Simulation summary

r²SCAN gives Co₉Ga₈Ge₂ (space group R-3m) a bulk modulus of 180 GPa.
r²SCAN predicts that RbZrS₂ (space group P6₃/mmc) has a shear modulus of 37 GPa and a Young's modulus of 92 GPa.
r²SCAN gives ZnBe₂Se₃ (space group Cmc2₁) a calculated band gap of 3.46 eV.
GGA-PBE gives Ba₂CaIrO₆ (space group Fm-3m) a shear modulus of 56.9 GPa and a Young's modulus of 146 GPa.
GGA-PBE predicts that LaOsP (space group P2₁3) has a volume of 21.1 Å³ per atom.
r²SCAN+rVV10 gives Pb₃Mn₂Ru₂O₁₂ (space group P-4m2) an energy of formation of -1.38 eV per atom.
PBEsol, fully quasi-harmonic predicts that Y₂ScC₄S (space group Imm2) has a mean linear thermal expansion at 300 K in the full quasi-harmonic approximation by PBEsol of 10.9 10⁻⁶/K.
r²SCAN+rVV10 gives NaIn₅Se₅S₃ (space group R3m) a volume of 25.0 Å³ per atom.
GGA-PBE predicts that Ir9In5B4 (space group P-62m) has an energy of formation of -0.22 eV per atom.
r²SCAN gives MnFeH₂ (space group P4/mmm) a density of 6.45 g/cm³, an energy above competing phases of 100 meV/atom, a cohesive energy of 3.12 eV/atom and a states at Fermi level of 0.41 per eV per atom.
GGA-PBE gives YTiSb (space group I4/mmm) a net moment of 0.00 μB per atom.
r²SCAN gives NaGeSbO₅ (space group C2/c) a density of 5.00 g/cm³, an energy above competing phases of -18 meV/atom and a cohesive energy of 4.53 eV/atom.